Simulation summary

When ThNI [R-3m] is calculated with r²SCAN+D4, the density is 7.77 g/cm³ and the energy above competing phases is 97 meV/atom.

We ran r²SCAN+rVV10 on the (100) surface plane of Cd5OS4 [I-4m2, #119] and found that its semilocal electron affinity is 5.12 eV and its semilocal ionisation energy is 6.27 eV.

When ordered ZrSe1.5S1.5 [Pm, #6] is calculated with r²SCAN+D4, the volume is 23.2 Å³ per atom.

We ran r2SCAN meta-GGA on the (20-1) surface plane of N-niobium pentoxide and found that its surface energy is 0.74 J/m².